First-principles data

DD-r2SCAN predicts that the Pt-C pair (Pt_Si–C_i) in silicon (Si) (net spin 1 μB at charge +1 and 0 μB at charge 0, in a metastable form at charge +1) (remark: the same atoms are lower as another defect; the spin is unsure; such barriers missed their lab check, and real ones can be far lower) has a Marcus capture barrier (electron capture at charge +1) of 2.21 eV and a Marcus capture barrier (hole capture at charge 0) of 0.01 eV.